Computed values

* CoIrSi4 in P4/mmm: DFT (PBEsol) elastic constant C33 264.9 GPa, elastic constant C44 79.94 GPa, Poisson's ratio (Hill average) 0.360, longitudinal speed of sound in a polycrystal 6.004 km/s, transverse speed of sound in a polycrystal 2.807 km/s, elastic Debye temperature 392.1 K
* Hg2SiS4 in I-42m, no. 121: DFT (PBEsol) elastic constant C33 51.14 GPa, elastic constant C44 23.74 GPa, Poisson's ratio (Hill average) 0.315, longitudinal speed of sound in a polycrystal 3.164 km/s, transverse speed of sound in a polycrystal 1.643 km/s, elastic Debye temperature 189.6 K
* HgAl2O4 in P-42m, no. 111: DFT (r2SCAN) elastic constant C33 177.2 GPa, elastic constant C44 27.67 GPa, Poisson's ratio (Hill average) 0.349
* 2H delafossite InAgO2: hybrid DFT (HSE06) elastic constant C33 317.2 GPa, elastic constant C44 11.63 GPa, Poisson's ratio (Hill average) 0.372
* W3Ru2Ni in P4/mmm, no. 123: DFT (PBEsol) elastic constant C33 448.3 GPa, elastic constant C44 169.1 GPa, Poisson's ratio (Hill average) 0.304, longitudinal speed of sound in a polycrystal 5.561 km/s, transverse speed of sound in a polycrystal 2.950 km/s, elastic Debye temperature 406.8 K
* In2HfC in P6_3/mmc, no. 194: DFT (PBEsol) elastic constant C33 188.0 GPa, elastic constant C44 32.70 GPa, Poisson's ratio (Hill average) 0.345, longitudinal speed of sound in a polycrystal 3.965 km/s, transverse speed of sound in a polycrystal 1.931 km/s, elastic Debye temperature 246.4 K
* HfZrIr2Co2Cd2 in P-4m2, no. 115: DFT (PBEsol) elastic constant C33 232.8 GPa, elastic constant C44 96.85 GPa, Poisson's ratio (Hill average) 0.354, longitudinal speed of sound in a polycrystal 4.549 km/s, transverse speed of sound in a polycrystal 2.162 km/s, elastic Debye temperature 289.6 K
* CaPbTe2 in P4/mmm, no. 123: DFT (PBEsol) elastic constant C33 110.7 GPa, elastic constant C44 13.21 GPa, Poisson's ratio (Hill average) 0.264, longitudinal speed of sound in a polycrystal 3.429 km/s, transverse speed of sound in a polycrystal 1.942 km/s, elastic Debye temperature 201.4 K
* La3RhTe2 in I4/mmm: hybrid DFT (HSE06) elastic constant C33 121.1 GPa, elastic constant C44 22.86 GPa, Poisson's ratio (Hill average) 0.285, longitudinal speed of sound in a polycrystal 3.667 km/s, transverse speed of sound in a polycrystal 2.012 km/s, elastic Debye temperature 210.4 K
* Cs3NbO8 in I-42m, no. 121: hybrid DFT (HSE06) elastic constant C33 33.00 GPa, elastic constant C44 8.36 GPa, Poisson's ratio (Hill average) 0.323, longitudinal speed of sound in a polycrystal 3.024 km/s, transverse speed of sound in a polycrystal 1.545 km/s, elastic Debye temperature 191.2 K
* Ba4Rh2Au2CN in I4/mmm, no. 139: DFT (PBEsol) elastic constant C33 255.9 GPa, elastic constant C44 14.58 GPa, Poisson's ratio (Hill average) 0.311, longitudinal speed of sound in a polycrystal 3.571 km/s, transverse speed of sound in a polycrystal 1.869 km/s, elastic Debye temperature 214.5 K
* Ti2Cu2GeSiSb2 in P-4m2: DFT (r2SCAN) elastic constant C33 124.2 GPa, elastic constant C44 57.77 GPa, Poisson's ratio (Hill average) 0.286, longitudinal speed of sound in a polycrystal 5.059 km/s, transverse speed of sound in a polycrystal 2.769 km/s, elastic Debye temperature 358.1 K
* Cu4Ru2NiAl9 in P4mm: DFT (r2SCAN) elastic constant C33 169.4 GPa, elastic constant C44 81.55 GPa, Poisson's ratio (Hill average) 0.364, longitudinal speed of sound in a polycrystal 5.893 km/s, transverse speed of sound in a polycrystal 2.727 km/s, elastic Debye temperature 386.8 K
* NaYbSe2 in P6_3/mmc, no. 194: DFT (PBEsol) elastic constant C33 73.80 GPa, elastic constant C44 14.03 GPa, Poisson's ratio (Hill average) 0.276, longitudinal speed of sound in a polycrystal 3.518 km/s, transverse speed of sound in a polycrystal 1.957 km/s, elastic Debye temperature 223.6 K
* Au2Pb5 in R-3m, no. 166: DFT (PBEsol) elastic constant C33 62.16 GPa, elastic constant C44 16.44 GPa, Poisson's ratio (Hill average) 0.431, longitudinal speed of sound in a polycrystal 2.380 km/s, transverse speed of sound in a polycrystal 0.829 km/s, elastic Debye temperature 91.94 K
* LiReO4 in I4_1cd, no. 110: DFT (PBEsol) elastic constant C33 39.36 GPa, elastic constant C44 13.78 GPa, Poisson's ratio (Hill average) 0.329, longitudinal speed of sound in a polycrystal 2.866 km/s, transverse speed of sound in a polycrystal 1.447 km/s, elastic Debye temperature 196.3 K
* Sr3Ga2O6 in R-3c, no. 167: DFT (PBEsol) elastic constant C33 94.88 GPa, elastic constant C44 18.94 GPa, Poisson's ratio (Hill average) 0.336, longitudinal speed of sound in a polycrystal 4.686 km/s, transverse speed of sound in a polycrystal 2.329 km/s, elastic Debye temperature 313.7 K
* Ti6CoAu in I4/mmm, no. 139: DFT (PBEsol) elastic constant C33 166.1 GPa, elastic constant C44 79.31 GPa, Poisson's ratio (Hill average) 0.326, longitudinal speed of sound in a polycrystal 5.447 km/s, transverse speed of sound in a polycrystal 2.766 km/s, elastic Debye temperature 370.4 K
* HfTi3Bi2P2 in P3m1: DFT (PBEsol) elastic constant C33 182.1 GPa, elastic constant C44 106.1 GPa, Poisson's ratio (Hill average) 0.258, longitudinal speed of sound in a polycrystal 4.822 km/s, transverse speed of sound in a polycrystal 2.756 km/s, elastic Debye temperature 342.3 K
* PbSe in P6_3mc, no. 186: BEEF-vdW (remark: doubtful: it relaxed to a cell whose proportions differ from the given one's by over 8%) elastic constant C33 9.54 GPa, elastic constant C44 3.50 GPa, Poisson's ratio (Hill average) 0.272 [experimental value: PbSe (Fm-3m): Poisson's ratio 0.29 (300 K, from measured sound speeds, ultrasonic pulse-echo)]
* Cs2AgSiBr5Cl in I4mm, no. 107: DFT (PBEsol) elastic constant C33 44.33 GPa, elastic constant C44 12.62 GPa, Poisson's ratio (Hill average) 0.305, longitudinal speed of sound in a polycrystal 3.183 km/s, transverse speed of sound in a polycrystal 1.685 km/s, elastic Debye temperature 181.8 K
* HfMo3N2 in P4mm, no. 99: hybrid DFT (HSE06) elastic constant C33 527.9 GPa, elastic constant C44 127.4 GPa, Poisson's ratio (Hill average) 0.274, longitudinal speed of sound in a polycrystal 6.819 km/s, transverse speed of sound in a polycrystal 3.805 km/s, elastic Debye temperature 545.7 K
* Cs2LiRhF6 in P-3m1, no. 164: DFT (PBEsol) elastic constant C33 65.65 GPa, elastic constant C44 4.34 GPa, Poisson's ratio (Hill average) 0.336, longitudinal speed of sound in a polycrystal 2.871 km/s, transverse speed of sound in a polycrystal 1.425 km/s, elastic Debye temperature 185.6 K
* Mg4Au3Sb in I4/mmm, no. 139: hybrid DFT (HSE06) elastic constant C33 101.2 GPa, elastic constant C44 30.82 GPa, Poisson's ratio (Hill average) 0.327, longitudinal speed of sound in a polycrystal 3.519 km/s, transverse speed of sound in a polycrystal 1.786 km/s, elastic Debye temperature 222.5 K
* NbIr3 in P6_3/mmc, no. 194: DFT (PBEsol) elastic constant C33 696.3 GPa, elastic constant C44 180.2 GPa, Poisson's ratio (Hill average) 0.251, longitudinal speed of sound in a polycrystal 5.716 km/s, transverse speed of sound in a polycrystal 3.297 km/s, elastic Debye temperature 445.7 K
* Ti6Ge2Pt in P-62m, no. 189, lattice parameters set to Ti6Ge2Si values: DFT (r2SCAN) elastic constant C33 160.6 GPa, elastic constant C44 90.99 GPa, Poisson's ratio (Hill average) 0.334, longitudinal speed of sound in a polycrystal 5.773 km/s, transverse speed of sound in a polycrystal 2.885 km/s, elastic Debye temperature 382.0 K
* Ti2SiSbTe2 in P-4m2: rVV10 elastic constant C33 111.4 GPa, elastic constant C44 48.45 GPa, Poisson's ratio (Hill average) 0.268
* Mg2SSe in P3m1: DFT (r2SCAN) elastic constant C33 83.60 GPa, elastic constant C44 17.75 GPa, Poisson's ratio (Hill average) 0.344, longitudinal speed of sound in a polycrystal 5.442 km/s, transverse speed of sound in a polycrystal 2.657 km/s, elastic Debye temperature 306.6 K
* Ag2Cu2TiS4 in I-42m: DFT (r2SCAN) elastic constant C33 92.94 GPa, elastic constant C44 15.77 GPa, Poisson's ratio (Hill average) 0.345, longitudinal speed of sound in a polycrystal 4.413 km/s, transverse speed of sound in a polycrystal 2.147 km/s, elastic Debye temperature 265.4 K
* Nb3Se4 in P6_3/m, no. 176: DFT (PBEsol) elastic constant C33 173.9 GPa, elastic constant C44 67.36 GPa, Poisson's ratio (Hill average) 0.259, longitudinal speed of sound in a polycrystal 4.753 km/s, transverse speed of sound in a polycrystal 2.711 km/s, elastic Debye temperature 324.3 K
* V2PdNi3 in P4/mmm, no. 123: hybrid DFT (HSE06) elastic constant C33 309.1 GPa, elastic constant C44 98.92 GPa, Poisson's ratio (Hill average) 0.357, longitudinal speed of sound in a polycrystal 5.839 km/s, transverse speed of sound in a polycrystal 2.753 km/s, elastic Debye temperature 403.6 K
* VRh7 in P-6m2, no. 187, lattice parameters set to VCo7 values: DFT (r2SCAN) elastic constant C33 1249 GPa, elastic constant C44 193.3 GPa, Poisson's ratio (Hill average) 0.343, longitudinal speed of sound in a polycrystal 8.634 km/s, transverse speed of sound in a polycrystal 4.218 km/s, elastic Debye temperature 637.2 K